First-principles data

## interstitial O in a-InGaZnO4 cooled at a rate of 270 K ps⁻¹, at a site where it rests at charge 0 as a peroxide ion, with O bonded to Ga at 2.05 Å, and O bonded to Zn at 1.98 Å, In at 2.28 Å, In at 2.29 Å, Fermi level at the conduction band minimum, against ½O2
HSE06 results
remark: a learned potential made the glass; not checked against measurements, and a related check on crystals missed; a single hole may be bound too weakly; one site in one model; includes a lasting rearrangement of the glass; a lower form of another sort isn't counted
E_f (q = -1): 0.49 eV

## adsorbed CCHCC on Ru(10-15)
rev-vdW-DF2 results
remark: this method missed its lab check
formation energy referenced to gas-phase CH4 and H2: 4.18 eV

## adsorbed MoO(C2H4)F3 on Mo(110)
RPBE//rev-vdW-DF2 results
remark: the same calculation in rev-vdW-DF2 missed its lab check
formation energy relative to Mo(s), CH4(g), HF(g), H2O(g) and H2(g): -0.88 eV